First-principles data

formula, system, theory, remark, oxygen-17 quadrupolar coupling C_Q [MHz], asymmetry η_Q of the quadrupole coupling tensor
amorphous In-Zn oxide (In:Zn = 1:2), "O atom (bonded to 2 In and 2 Zn; 3.68 Å from the defect) at interstitial H (charge -1; as a hydroxyl; nearest metals Zn at 2.5 Å, Zn at 2.6 Å, Zn at 2.6 Å, In at 2.7 Å and In at 2.7 Å)", DFT-r2SCAN, "such values missed their lab check; a learned potential made the glass; it may ionize in a larger cell; metals trap two of the electrons, and in HSE06 such forms are almost never as stable as charge +1; includes a lasting rearrangement of the glass", -1.92, 0.81